r2SCAN run on amorphous In-Ga oxide (In:Ga = 3:1), H atom (neighbours In at 1.73 Å (which has 4 O), In at 2.01 Å (5 O); nearest O at 2.28 and 2.46 Å) at interstitial H (charge -1; as H on metal; nearest metals In at 1.7 Å, In at 2.0 Å, In at 3.0 Å, In at 3.3 Å and In at 3.4 Å) (remark: such values missed their lab check, which had only other elements; a learned potential made the glass; usually not the lowest form at this charge) finished: C_Q (e²qQ/h) of ²H = 0.083 MHz, electric field gradient asymmetry parameter = 0.04
r2SCAN run on amorphous phase of In-Ga-Zn-O with 3:1:1 cation stoichiometry, H atom (neighbours In at 1.71 Å (which has 3 O); nearest O at 2.35 and 2.47 Å) at an O vacancy holding one H (charge -1; as H on metal; the missing O was bonded to 3 In and 1 Ga; nearest metals Ga at 1.6 Å, In at 1.8 Å, In at 2.3 Å, In at 2.7 Å and In at 3.4 Å) (remark: such values missed their lab check, which had only other elements; a learned potential made the glass; metals trap two of the electrons, and in HSE06 such forms are almost never as stable as charge +1) finished: C_Q (e²qQ/h) of ²H = 0.068 MHz, electric field gradient asymmetry parameter = 0.09
HSE06 on r²SCAN geometries run on amorphous In-Zn oxide (In:Zn = 1:5), H atom (neighbours Zn at 1.61 Å (which has 3 O), Zn at 1.73 Å (3 O); nearest O at 2.54 and 2.71 Å) at an O vacancy holding one H (charge +1; as H on metal; the missing O was bonded to 1 In and 3 Zn; nearest metals Zn at 2.1 Å, Zn at 2.2 Å, Zn at 2.4 Å, In at 2.4 Å and Zn at 3.1 Å) (remark: such values missed their lab check, which had only other elements; a learned potential made the glass) finished: C_Q (e²qQ/h) of ²H = 0.062 MHz, electric field gradient asymmetry parameter = 0.55
LAK on r²SCAN geometries run on low-density amorphous InGaZnO4 (5.24 g/cm³), H atom (neighbours Ga at 1.59 Å (which has 3 O), Zn at 1.81 Å (2 O); nearest O at 2.75 and 2.79 Å) at an O vacancy with one H 2.5 Å away (charge -1; as H on metal; the missing O was bonded to 1 In and 2 Zn; the metals nearest to the vacant site are Zn at 1.2 Å, In at 1.9 Å, Zn at 2.8 Å, Ga at 3.1 Å and Ga at 3.4 Å) (remark: such values missed their lab check, which had only other elements; a learned potential made the glass; metals trap two of the electrons, and in HSE06 such forms are almost never as stable as charge +1) finished: C_Q (e²qQ/h) of ²H = 0.069 MHz, electric field gradient asymmetry parameter = 0.43
LAK on r²SCAN geometries run on amorphous phase of In-Ga-Zn-O with 1:4:1 cation stoichiometry, H atom (neighbours Zn at 1.79 Å (which has 3 O), In at 1.90 Å (5 O); nearest O at 2.48 and 2.63 Å) at an O vacancy holding one H (charge -1; as H on metal; the missing O was bonded to 1 In, 1 Ga and 1 Zn; nearest metals Ga at 1.5 Å, In at 1.8 Å, Zn at 2.3 Å, In at 3.4 Å and Ga at 3.6 Å) (remark: such values missed their lab check, which had only other elements; a learned potential made the glass; metals trap two of the electrons, and in HSE06 such forms are almost never as stable as charge +1) finished: C_Q (e²qQ/h) of ²H = 0.038 MHz, electric field gradient asymmetry parameter = 0.83
r2SCAN run on amorphous phase of In-Ga-Zn-O with 3:2:1 cation stoichiometry, H atom (neighbours In at 1.80 Å (which has 5 O); nearest O at 2.49 and 2.54 Å) at interstitial H (charge -1; as H on metal; nearest metals In at 1.8 Å, Ga at 2.4 Å, Ga at 2.9 Å, In at 2.9 Å and Zn at 3.0 Å) (remark: such values missed their lab check, which had only other elements; a learned potential made the glass; usually not the lowest form at this charge) finished: C_Q (e²qQ/h) of ²H = 0.044 MHz, electric field gradient asymmetry parameter = 0.27
r2SCAN run on amorphous phase of In-Ga-Zn-O with 3:1:2 cation stoichiometry, H atom (of a hydroxyl; nearest O at 1.041 and 1.46 Å; its O has Ga at 1.92 Å (which has 4 O), In at 2.24 Å (5 O), In at 2.27 Å (6 O)) at interstitial H (charge -1; as a hydroxyl; nearest metals Ga at 2.3 Å, Zn at 2.5 Å, In at 2.6 Å, In at 2.8 Å and Zn at 2.8 Å) (remark: such values missed their lab check, which had only other elements; a learned potential made the glass; it may ionize in a larger cell; metals trap two of the electrons, and in HSE06 such forms are almost never as stable as charge +1) finished: C_Q (e²qQ/h) of ²H = 0.117 MHz, electric field gradient asymmetry parameter = 0.09
LAK on r²SCAN geometries run on amorphous In-Ga-Zn oxide (In:Ga:Zn = 2:1:3), H atom (neighbours Zn at 1.70 Å (which has 3 O), Zn at 1.80 Å (4 O); nearest O at 2.60 and 2.61 Å; H at 1.62 Å) at two interstitial H from a split H2 (charge 0; as one H on metal and a hydroxyl; the metals nearest to either H are Zn at 1.7 Å, Zn at 1.8 Å, Zn at 2.2 Å, In at 2.6 Å and In at 2.8 Å) (remark: such values missed their lab check, which had only other elements; a learned potential made the glass) finished: C_Q (e²qQ/h) of ²H = 0.050 MHz, electric field gradient asymmetry parameter = 0.35
r2SCAN run on amorphous phase of In-Ga-Zn-O with 1:2:1 cation stoichiometry, H atom (neighbours Ga at 1.60 Å (which has 3 O); nearest O at 2.73 and 2.82 Å) at an O vacancy holding one H (charge +1; as H on metal; the missing O was bonded to 1 In, 1 Ga and 1 Zn; nearest metals Ga at 1.8 Å, Zn at 2.3 Å, In at 2.6 Å, Ga at 3.2 Å and Zn at 3.3 Å) (remark: such values missed their lab check, which had only other elements; a learned potential made the glass) finished: C_Q (e²qQ/h) of ²H = 0.065 MHz, electric field gradient asymmetry parameter = 0.02
r2SCAN run on amorphous indium gallium oxide with an atomic In:Ga ratio of 1:2, H atom (neighbours Ga at 1.68 Å (which has 4 O), Ga at 1.72 Å (4 O); nearest O at 2.47 and 2.51 Å) at an O vacancy with one H 3.6 Å away (charge -1; as H on metal; the missing O was bonded to 1 In and 2 Ga; the metals nearest to the vacant site are In at 1.5 Å, Ga at 1.7 Å, In at 2.5 Å, Ga at 3.0 Å and Ga at 3.3 Å) (remark: such values missed their lab check, which had only other elements; a learned potential made the glass; metals trap two of the electrons, and in HSE06 such forms are almost never as stable as charge +1) finished: C_Q (e²qQ/h) of ²H = 0.088 MHz, electric field gradient asymmetry parameter = 0.18
HSE06 on r²SCAN geometries run on amorphous In-Ga-Zn oxide (In:Ga:Zn = 5:1:3), H atom (neighbours Ga at 1.65 Å (which has 3 O), Zn at 1.74 Å (3 O); nearest O at 2.56 and 2.68 Å) at an O vacancy holding one H (charge +1; as H on metal; the missing O was bonded to 1 In, 1 Ga and 1 Zn; nearest metals Ga at 1.7 Å, Zn at 1.8 Å, In at 2.3 Å, Zn at 3.4 Å and In at 3.5 Å) (remark: such values missed their lab check, which had only other elements; a learned potential made the glass) finished: C_Q (e²qQ/h) of ²H = 0.072 MHz, electric field gradient asymmetry parameter = 0.47
r2SCAN run on amorphous indium zinc oxide with an atomic In:Zn ratio of 1:3, H atom (of a hydroxyl; nearest O at 1.006 and 1.62 Å; its O has Zn at 2.00 Å (which has 4 O), Zn at 2.01 Å (4 O), In at 2.24 Å (3 O)) at interstitial H (charge -1; as a hydroxyl; nearest metals Zn at 2.3 Å, Zn at 2.4 Å, Zn at 2.4 Å, In at 2.7 Å and Zn at 2.8 Å) (remark: such values missed their lab check, which had only other elements; a learned potential made the glass; it may ionize in a larger cell; metals trap two of the electrons, and in HSE06 such forms are almost never as stable as charge +1; includes a lasting rearrangement of the glass) finished: C_Q (e²qQ/h) of ²H = 0.176 MHz, electric field gradient asymmetry parameter = 0.04